Simulation summary

LiCdCl3 [No. 12] by r2SCAN+D3(BJ) → formation energy -1.6 eV/atom
Li2Lu2Pd2PbSi [No. 160] by PET-OMat-S (machine-learned potential) → formation energy -0.6 eV/atom
MnAu9Ni2 [No. 123] by PET-OMat-S (machine-learned potential) → formation energy 0.0 eV/atom
V2Cu5Ni [No. 115] by DFT-r2SCAN → formation energy 0.1 eV/atom
ZnLuAlS4 [I-4] by PET-OMAD-S+D3(BJ) (machine-learned potential) → formation energy -1.3 eV/atom
MgY2Zn2Cd2 [No. 1] by DFT-r2SCAN → formation energy -0.3 eV/atom
TiRhCoPb [No. 160] by PET-OMat-S (machine-learned potential) → formation energy -0.2 eV/atom
In5GaAs4Sb2 [No. 156] by DFT-r2SCAN → formation energy -0.3 eV/atom
Pt5Ni7 [No. 8] by DFT-PBEsol → formation energy 0.0 eV/atom
PtPd3Ge2 [No. 187] by N12 → formation energy -0.5 eV/atom
YPtPO [P4/nmm] by mBEEF (remark: doubtful: it includes the strain energy of another functional's geometry) → formation energy -2.0 eV/atom
C2H8Cl2N4Te2Zn [No. 2] by TM (remark: doubtful: it includes the strain energy of another functional's geometry) → formation energy -0.3 eV/atom
Sc2GeO4 [No. 227] by SevenNet-0 (machine-learned potential) → formation energy -2.7 eV/atom
BaCdPt [P4/nmm] by BLYP → formation energy -0.8 eV/atom
SnZn6S7 [No. 160] by DFT-PBEsol → formation energy -0.7 eV/atom
AuSi4As2 [No. 12] by RPA@r2SCAN → formation energy 0.2 eV/atom